Simulation summary

## LuNbO8Si2 [I-4, No. 82], neutral missing Nb atom, 48-atom cell, chemical potentials of the pure elements
r²SCAN+rVV10 results
formation energy: 17.94 eV

## C6Ge5Si3 [Cm, No. 8], Bi replacing Ge (site 4 of 5), 1 of 15 replaced
PBEsol results
lattice constant a: 5.585 Å
lattice constant b: 3.224 Å
lattice constant c: 20.10 Å
mean distance from the doped site to its 3 nearest neighbours: 2.243 Å
change in volume per atom: 2.246 %

## Ba3BiNaO6 [R-3c, No. 167]
MS1 results
theoretical widest gap near the Fermi level: 2.514 eV
theoretical gap between filled and empty levels: 2.514 eV

## Sc2SnZn2 [P4/mbm, No. 127], neutral missing Sn atom, 30-atom cell, chemical potentials of the pure elements
PET-OMat-S (machine-learned potential) results
formation energy: 2.26 eV

## CGaTi3 [Pm-3m, No. 221], neutral missing C atom, 40 atoms/cell
HSE06 results
density of states within about 0.4 eV of the Fermi level: 0.495 states/eV per atom

## Ru2Ir2Co [R3m], (11-20) surface, 9.3 Å film
PBEsol results
mean distance to the nearest neighbour: 2.529 Å
distance between the film's outermost nuclei: 7.822 Å
shortest distance between two atoms: 2.386 Å

## Ag3Ti2 [P4/nmm, No. 129]
PBEsol+SOC results
net magnetic moment: 0.11 μB per atom

## FeMnNi2(11-20) surface [R3m, No. 160], t_film = 6.1 Å
r2SCAN results
density of states within about 0.2 eV of the Fermi level: 0.763 states/eV per atom
spin polarisation near the Fermi level: -68.17 %
largest spin moment on one atom: 4.141 μB

## CsCuSe3Ti [P21/m, No. 11]
Hartree-Fock results
median energy of the optical transitions: 11.39 eV

## CoPt3Si4Zr2 [P-4m2, No. 115]
PBEsol results
remark: doubtful
largest spin moment on one atom: 0.159 μB

## CInZr3 [Cmcm, No. 63], Ga replacing In, 1 of 6 replaced
PBEsol results
density of states within about 0.4 eV of the Fermi level: 0.680 states/eV per atom

## In2Pt3 [P63/mmc, No. 194], Ni replacing Pt, 1 of 24 replaced
r2SCAN results
density of states within about 0.4 eV of the Fermi level: 0.221 states/eV per atom